DFT results

B19 AuTi (space group Pmma, #51) (+1.5% biaxial strain in the (001) plane) was studied in DFT-r2SCAN, where its net magnetization equals 0.59 μB per atom.
Within MVS, monoclinic Eu4O4SSe (space group C2/m, #12) is found to have a net magnetization of 2.40 μB per atom.
Within rVV10, monoclinic AlCl4MoO (space group C2, #5) (on the lattice of MoTlOCl4) is found to have a net magnetization of 0.43 μB per atom.
Within DFT-r2SCAN, MgCdVO4 (space group Cm) is found to have a net magnetization of 0.14 μB per atom.